Crystal, Symmetry, Theory, Result
Cs3AlH6, "Fm-3m, #225", HSE06 hybrid DFT, theoretical lowest direct bandgap 3.93 eV; theoretical E_g^SOC 3.41 eV
Ge2TeSe, "Pmc2_1, #26", r2SCAN+rVV10 shifted to the HSE06 gap, static refractive index n(0) 5.83; high-frequency dielectric constant 34.0; 589 nm refractive index 5.17; Δn(λ → ∞) 1.176; 589 nm birefringence 2.358; photon energy at which the direct absorption coefficient reaches 1 μm⁻¹ 0.65 eV
In8Bi, "I4/mmm, #139", r2SCAN meta-GGA, density of states at the Fermi level with spin-orbit coupling 0.48 per eV per atom
CaPb2O2Cl2, C2/m, r2SCAN+rVV10, d_NN(Ca–O) 2.26 Å; d_NN(Pb–O) 2.28 Å; d_NN(Ca–Cl) 2.73 Å
LiCe2NiS5, "Cmc2_1, #36", HSE06 hybrid DFT, theoretical lowest direct bandgap 0.21 eV
Tl2MnU2Se6, C2/m, r2SCAN+rVV10, d_NN(Mn–Se) 2.73 Å; d_NN(U–Se) 2.82 Å; d_NN(Tl–Se) 3.27 Å
BaMgPt2Zn, "I-4m2, #119", r2SCAN meta-GGA, plasma energy 3.93 eV; Fermi-surface rms average of v_F 6.18 ×10⁵ m/s; resistivity–mean free path product (ρλ) 21.3 ×10⁻¹⁶ Ω m²; minimum unscreened plasma frequency 3.90 eV; highest plasma frequency ω_p in any direction 3.98 eV; product of resistivity and electron mean free path along the most favourable axis 20.2 ×10⁻¹⁶ Ω m²
BiInSnO6, P42nm, r2SCAN meta-GGA, 6s-projected electron count per Bi site in the occupied bands 1.0; occupied Bi 6s band center relative to the valence band maximum -8.99 eV; 6p-projected electron count per Bi site in the occupied bands 1.1; occupied Bi 6p band center relative to the valence band maximum -4.03 eV; 5s-projected electron count per In site in the occupied bands 0.5; occupied In 5s band center relative to the valence band maximum -5.06 eV
C10H14GeN6O4, "C2/c, #15", r2SCAN+rVV10, 2p-projected electron count per O site in the occupied bands 4.6; occupied O 2p band center relative to the valence band maximum -4.28 eV; 2p-projected electron count per N site in the occupied bands 3.2; occupied N 2p band center relative to the valence band maximum -4.28 eV; 1s-projected electron count per H site in the occupied bands 0.6; occupied H 1s band center relative to the valence band maximum -4.72 eV
TiVW2, Immm, r2SCAN meta-GGA, worst-axis resistivity scaling figure of merit ρ_0 × λ 12.5 ×10⁻¹⁶ Ω m²
CaYBiSe4, "P2/m, #10", r2SCAN+rVV10, EFG tensor eigenvalue V_zz for Bi 14.2 ×10²¹ V/m²; quadrupole asymmetry parameter for bismuth 0.09; absolute value of eQV_zz/h at the bismuth nucleus 145 MHz; highest nuclear quadrupole resonance frequency of bismuth 24.1 MHz
Pd7S4, "P2_12_12, #18", r2SCAN meta-GGA, E_form -0.34 eV/atom
MgIn2IrO6, R3, r2SCAN meta-GGA, 2p-projected electron count per O site in the occupied bands 5.0; occupied O 2p band center relative to the valence band maximum -4.04 eV
Zr2CoRhAs2, Pm, HSE06 hybrid DFT, theoretical lowest direct bandgap 1.57 eV; theoretical E_g^SOC 1.39 eV
FeSb3(PO4)4, "Pm, #6", r2SCAN+U, theoretical lowest direct bandgap 1.05 eV; theoretical E_g^SOC 1.04 eV
Ba2EuTaO6, "R-3, #148", r2SCAN meta-GGA, saturation magnetic polarisation J_s 0.45 T